Simulation summary

| crystal | space group | system | method | remark | result |
|---|---|---|---|---|---|
| Sn₆H₁₂N₃OP | R3m | - | r2SCAN+D3(BJ) | doubtful | orientationally averaged effective hole mass (harmonic average) 6.343 mₑ |
| double perovskite YBa₂SbO₆ | - | - | mBJ | doubtful | orientationally averaged effective hole mass (harmonic average) 1.633 mₑ |
| hexaiodobenzene (C₆I₆) | - | - | r2SCAN+D3(BJ)-ATM | - | orientationally averaged effective hole mass (harmonic average) 1.596 mₑ |
| C₈H₆Cl₄ | P1̄ | on the lattice of C8H6Br4 | rVV10 | doubtful | orientationally averaged effective hole mass (harmonic average) 4.000 mₑ |
| ScGeBiTe₄ | - | 2D sheet, +1.5% biaxial strain in its plane | r²SCAN | - | orientationally averaged effective hole mass (harmonic average) 0.547 mₑ; energy relative to the unstrained structure 3.173 meV/atom; mean in-plane stress (σ_xx + σ_yy)/2 (negative in compression) 1.603 N/m |
| Sn₅Al₆ | R3̄c | - | r2SCAN+D3(BJ) | - | orientationally averaged effective hole mass (harmonic average) 0.097 mₑ |
| C₃H₆CrN₂O₆ | P2₁/m | -2.25% biaxial strain in the (001) plane, other dimensions held | rVV10 | doubtful | orientationally averaged effective hole mass (harmonic average) 4.547 mₑ |
| BSe | R3̄m | at 2 GPa | rev-vdW-DF2 | - | orientationally averaged effective hole mass (harmonic average) 0.479 mₑ |
| C10H8N2S | P-1 | at 1.5 GPa | r2SCAN+D3(BJ) | doubtful | orientationally averaged effective hole mass (harmonic average) 2.927 mₑ |
| AgYF4 | P4/mmm | on the lattice of AgSbF4 | DFT-LDA | doubtful | orientationally averaged effective hole mass (harmonic average) 5.928 mₑ |
| Zn₂TlKP₂ | P3̄m1 | - | DFT-LDA | - | orientationally averaged effective hole mass (harmonic average) 0.197 mₑ |
| keatite (SiO₂) | P4₃2₁2 | -3% uniaxial strain along [110] | GGA-PBEsol | doubtful | orientationally averaged effective hole mass (harmonic average) 2.803 mₑ |
| Ge2H6O2S | Cmcm | -1.5% uniaxial strain along [010] | TPSS | doubtful | orientationally averaged effective hole mass (harmonic average) 1.604 mₑ |
| BaIn2SnO6 | R-3 | - | r²SCAN | doubtful | orientationally averaged effective hole mass (harmonic average) 2.558 mₑ |
| Zn₄CoY | F4̄3m | at 7.5 GPa | GGA-PBEsol | - | orientationally averaged effective hole mass (harmonic average) 0.196 mₑ |
| Cd₂Mg₂CsAs₃ | Pmmm | - | GGA-PBEsol | - | orientationally averaged effective hole mass (harmonic average) 0.198 mₑ |
| FeCuBr₂I₂ | P1 | +1% biaxial strain in the (001) plane | GGA-PBEsol | - | orientationally averaged effective hole mass (harmonic average) 1.259 mₑ; largest atomic spin magnetic moment 3.471 μ_B; energy relative to the unstrained structure 0.174 meV/atom; average in-plane stress (σ_xx + σ_yy)/2 (tensile > 0) 0.085 GPa |
| SnS₂ | R3̄m | at 3 GPa | r2SCAN+D3(BJ) | - | orientationally averaged effective hole mass (harmonic average) 0.623 mₑ |
| LaSrPSe | R3m | - | mTASK | - | orientationally averaged effective hole mass (harmonic average) 0.769 mₑ |
| C38H22 | P21/c | - | TASK | - | orientationally averaged effective hole mass (harmonic average) 3.505 mₑ |
| CaCu2Te2 | P-3m1 | - | LDA+U | - | orientationally averaged effective hole mass (harmonic average) 0.223 mₑ |
| MnLiKCl₆ | P312 | - | SCAN+rVV10 | doubtful | orientationally averaged effective hole mass (harmonic average) 5.096 mₑ |
| InTlPd₄Hf₄Sb₂ | I4̄ | - | GGA-PBEsol | - | orientationally averaged effective hole mass (harmonic average) 0.498 mₑ |
| Sc₂Ge₂O₇ | C2/m | at 9 GPa | GGA-PBEsol | doubtful | orientationally averaged effective hole mass (harmonic average) 2.143 mₑ |
| C₆Cl₄F₈N₂O₆ | P1̄ | - | HSE06+D3(BJ) | doubtful | orientationally averaged effective hole mass (harmonic average) 2.827 mₑ |
| Al₄GaP₂As₃ | R3m | - | GGA-PBEsol | - | orientationally averaged effective hole mass (harmonic average) 0.230 mₑ; modulus of rigidity (Hill average) 42.70 GPa; aggregate Young's modulus Y (VRH) 108.2 GPa; elastic stiffness constant C11 142.6 GPa; elastic stiffness constant C12 49.19 GPa |
| ZrMgAg₂SeS₃ | Pm | - | HSEsol | doubtful | orientationally averaged effective hole mass (harmonic average) 0.508 mₑ |
| FeMgLiO₃ | Imm2 | +1.5% uniaxial strain along [001] | GGA-PBEsol | doubtful: it relaxed to a cell whose proportions differ from the given one's by over 8% | orientationally averaged effective hole mass (harmonic average) 1.549 mₑ; largest atomic spin magnetic moment 3.808 μ_B; energy relative to the unstrained structure 1.151 meV/atom; σ_uniaxial (tensile > 0) 3.024 GPa |
| CO₂ | P4₂/mnm | - | DFT-LDA | doubtful | orientationally averaged effective hole mass (harmonic average) 1.971 mₑ |
| PbZn2S3 | P3m1 | - | r²SCAN | - | orientationally averaged effective hole mass (harmonic average) 0.597 mₑ |
| Zn₄CdSe₅ | I4̄m2 | - | optB88-vdW | - | orientationally averaged effective hole mass (harmonic average) 0.227 mₑ |
| HgCdBeSe₃ | Cm | - | GLLB-SC | - | orientationally averaged effective hole mass (harmonic average) 0.260 mₑ |